With r²SCAN+rVV10, we obtain for tetragonal CsAuCl$_3$(001) covered by orthorhombic Nb$_5$B$_6$(010) a d$_{min}$ (film–substrate) of 2.37 Å and an interfacial dipole shift of -0.111 eV. With r²SCAN+rVV10, we obtain for Fm-3m TbAs(100) on R-3m CuGaO2(01-12) a d$_{min}$ (film–substrate) of 2.28 Å and an interfacial dipole shift of 0.0538 eV.